First-principles data

Calculations on orthorhombic ordered PbSe₀.₆Te₀.₄ in Immm (at 1 gigapascals) with MACE-MPA-0 (machine-learned potential) yield a volume per atom of 31.6 A^3/atom.
Calculations on rhombohedral Br₆KSn₂Tl in R3 with PBEsol yield a volume per atom of 36.1 A^3/atom.